Al$_3$P$_2$Sb (I-4m2, tetragonal), uniaxial strain ∥ [001]: +1%
functional: r2SCAN
lattice constant a: 4.021 Å
lattice constant c: 17.28 Å
density: 3.147 g/cm³
mean distance to the nearest neighbour: 2.442 Å
shortest distance from Al to its first shell of neighbours: 2.408 Å
longest distance from Al to its first shell of neighbours: 2.610 Å

GeNb$_2$GaSb$_2$ (P-4m2, tetragonal)
functional: HSE06
volume: 18.8 Å³ per atom

ordered Al$_2$Zr$_{0.5}$Ti$_{0.5}$O$_5$ (Amm2, orthorhombic)
functional: r2SCAN+D3(BJ)-ATM
calculated band gap: 3.63 eV

La$_3$AlO (Pm-3m, cubic)
functional: r2SCAN
lowest optical phonon at the zone centre (negative if imaginary): 90.52 cm⁻¹

Al4S4TeSe (Imm2)
functional: r2SCAN
formation energy: -1.12 eV per atom

Pb2Sn2Se2STe (Cm)
functional: HSE06
calculated band gap: 0.54 eV

OsIn$_3$ (P4$_2$/mnm, tetragonal)
functional: HSE06
lowest optical phonon at the zone centre (negative if imaginary): 52.56 cm⁻¹

ordered Mg$_{0.2}$Zn$_{0.8}$O (C2/m, monoclinic)
functional: PBEsol+D3(BJ)
remark: doubtful: it includes the strain energy of another functional's geometry
formation energy: -1.72 eV per atom